DFT results

We ran transition-state theory on rev-vdW-DF2//r2SCAN+rVV10 on the reaction HfCp(NMe2)3 → Hf(C5H5)(NMe2)2* + NMe2* (HfCp(NMe2)3 = (cyclopentadienyl)tris(dimethylamido)hafnium) at a full inhibitor layer of pyridine (bound by pyridine → C5H4N* + ½ H2; 4.7 per nm²) on clean (110) surface of tungsten (1.48 nm² surface unit cell, gas-phase pressure of 10 Pa) (remark: not checked against measurements; from a constrained structure, not a true saddle; with estimated vibrations) and found that its log10 of the forward rate constant from the adsorbed state (s⁻¹) at 250 °C is -45.2.
We ran transition-state theory on HSE06-D3(BJ)//r2SCAN+rVV10 on the reaction [C2H3O2]* + HfCp2Me2 → Me* + [C2H3O2]Hf(C5H5)2Me (HfCp2Me2 = bis(cyclopentadienyl)dimethylhafnium) at a full inhibitor layer of acetic acid (bound by AcOH + NH2* → C2H3O2* + NH3; 4.3 per nm²) on amorphous Si3N4 film surface with NH2 and NH site densities of 4.3 and 4.3 nm⁻², respectively (1.16 nm² surface unit cell, gas-phase pressure of 10 Pa) (remark: not checked against measurements; from a constrained structure, not a true saddle; its edge-sharing tetrahedra may be unusually reactive; one patch of a glass that a learned potential made; other bonds change too; the slab has a lower form; the true top may be higher; with estimated vibrations) and found that its log10 of the forward rate constant from the adsorbed state (s⁻¹) at 250 °C is -14.5.
We ran transition-state theory on optB88-vdW//r2SCAN+rVV10 on the reaction Mo(cht)(CO)3 → Mo(cht)(CO)2* + CO (Mo(cht)(CO)3 = tricarbonyl(cycloheptatriene)molybdenum) at a full inhibitor layer of (dimethylamino)trimethylsilane (bound by SiMe3(NMe2) + H* → SiC3H9* + C2H7N; 2.8 per nm²) on amorphous SiO2 surface bearing 4.1 OH groups per nm² (1.45 nm² surface unit cell, gas-phase pressure of 10 Pa) (remark: not checked against measurements; a spectator ligand has slipped on or left its metal; from a constrained structure, not a true saddle; one patch of a glass that a learned potential made; the slab has a lower form; with estimated vibrations) and found that its log10 of the forward rate constant from the adsorbed state (s⁻¹) at 250 °C is -16.0.
We ran transition-state theory on rev-vdW-DF2//r2SCAN+rVV10 on the reaction RuO4 → RuO4* (between the inhibitors) at a full inhibitor layer of benzotriazole (bound by benzotriazole → C6H4N3* + ½ H2; 5.0 per nm²) on bare TiN(100) (1.78 nm² cell, gas at 10 Pa) (remark: not checked against measurements; from a constrained structure, not a true saddle; the adsorbed precursor is ionized, so this holds only at about one per cell; the top may be a constrained point on the way into the layer; with estimated vibrations) and found that its log10 of the forward rate constant from the adsorbed state (s⁻¹) at 250 °C is -18.5.